formula & space group & method & result \\
\hline
Cu₂Sc₃Y & Pmc2₁, no. 26 & DFT (r2SCAN) & D(E_F) 0.87 per eV per atom \\
Mo₃FeS₄ & P1̄, no. 2 & DFT (r2SCAN) & elastic stiffness C45 0.8 GPa; elastic stiffness C46 9.3 GPa; elastic stiffness C56 16.5 GPa \\